According to transition-state theory on rev-vdW-DF2//r²SCAN+rVV10, the reaction [C2H3O2]* + Ru(EtCp)(NC4H4) → EtCp* + [C2H3O2]Ru(NC4H4) (Ru(EtCp)(NC4H4) = (ethylcyclopentadienyl)(pyrrolyl)ruthenium) at a full inhibitor layer of acetic acid (bound by AcOH + NH2* → C2H3O2* + NH3; 4.3 per nm²), less one molecule per cell, on a-Si3N4 surface bearing 4.3 NH2 groups and 4.3 NH groups per nm² (1.16 nm² cell, gas at 10 Pa) (remark: not checked against measurements; from a constrained structure, not a true saddle; its edge-sharing tetrahedra may be unusually reactive; one patch of a glass that a learned potential made; the slab has a lower form; with estimated vibrations) has a log10 of the first-order rate constant for reaction of the adsorbed species, in s⁻¹, at 250 °C of -37.6.

According to transition-state theory on HSE06-D3(BJ)//r²SCAN+rVV10, the reaction O-[C3H9Si]* + Ru(EtCp)2 → O-Ru(EtCp)* + [C3H9Si]EtCp (Ru(EtCp)2 = bis(ethylcyclopentadienyl)ruthenium) at a full inhibitor layer of (diethylamino)trimethylsilane (bound by SiMe3(NEt2) + H* → SiC3H9* + C4H11N; 0.7 per nm²) on methylated a-SiO2 (SiOCH model) with 2.8 Si-CH3 and 1.4 OH per nm² (1.45 nm² cell, gas at 10 Pa) (remark: not checked against measurements; from a constrained structure, not a true saddle; one patch of a glass that a learned potential made; the slab may have a lower form; with estimated vibrations) has a log10 of the first-order rate constant for reaction of the adsorbed species, in s⁻¹, at 250 °C of -31.7.

At the transition-state theory on optB88-vdW//r²SCAN+rVV10 level, the reaction HfCp(NMe2)3 → Hf(C5H5)(NMe2)2* + NMe2* (HfCp(NMe2)3 = (cyclopentadienyl)tris(dimethylamido)hafnium) at a full inhibitor layer of acetylacetone (enol) (bound by Hacac → C5H7O2* + ½ H2; 2.5 per nm²) on clean ruthenium (0001) surface (1.57 nm² cell, gas at 10 Pa) (remark: not checked against measurements; an unconfirmed saddle; the inhibitors move aside, over an unknown barrier; with estimated vibrations) shows a log10 of the first-order rate constant for reaction of the adsorbed species, in s⁻¹, at 250 °C of -17.2.

At the transition-state theory on rev-vdW-DF2//r²SCAN+rVV10 level, the reaction Mo(C6H6)* + H2 → MoH(C6H6)* + H* (with that H on an atom that held the fragment) on amorphous Al2O3 (7.2 OH/nm²) after the reaction Mo(C6H6)2 → Mo(C6H6)* + C6H6 (1.11 nm² cell, gas at 10 Pa) (remark: not checked against measurements; a lower path may exist; one patch of a glass that a learned potential made; the precursor's own reaction is doubtful; the saddle may be that of another motion; the slab has a lower form; with estimated vibrations) shows a log10 of the first-order rate constant for reaction of the adsorbed species, in s⁻¹, at 250 °C of -5.8.

According to transition-state theory on ωB97M-V//r²SCAN+rVV10, the reaction Ti(NMe2)4 → Ti(NMe2)3* + NMe2* (Ti(NMe2)4 = tetrakis(dimethylamido)titanium) on non-crystalline HfO2 with 6.7 surface OH groups per square nanometer (1.19 nm² cell, gas at 10 Pa) (remark: r2SCAN+rVV10 missed its lab check on sticking probabilities; a lower path may exist; includes a rearrangement of the surface; one patch of a glass that a learned potential made; with estimated vibrations) has a log10 of the first-order rate constant for reaction of the adsorbed species, in s⁻¹, at 250 °C of 3.1.

At the transition-state theory on optB88-vdW//r²SCAN+rVV10 level, the reaction MoO2Cl2 → MoO2Cl2* (between the inhibitors) at a full inhibitor layer of pyridine (bound by pyridine → C5H4N* + ½ H2; 4.7 per nm²) on bare W(110) (1.48 nm² cell, gas at 10 Pa) (remark: not checked against measurements; from a constrained structure, not a true saddle; the adsorbed precursor is ionized, so this holds only at about one per cell; the inhibitors move aside, over an unknown barrier; the top may be a constrained point on the way into the layer; with estimated vibrations) shows a log10 of the first-order rate constant for reaction of the adsorbed species, in s⁻¹, at 400 °C of 6.4.

At the transition-state theory on rev-vdW-DF2//r²SCAN+rVV10 level, the reaction Hf(NMe2)4 → Hf(NMe2)3* + NMe2* (Hf(NMe2)4 = tetrakis(dimethylamido)hafnium) at a full inhibitor layer of ethanethiol (bound by EtSH → C2H5S* + ½ H2; 6.1 per nm²), less one molecule per cell, on clean copper (111) surface (1.48 nm² cell, gas at 10 Pa) (remark: not checked against measurements; from a constrained structure, not a true saddle; with estimated vibrations) shows a log10 of the first-order rate constant for reaction of the adsorbed species, in s⁻¹, at 250 °C of -16.8.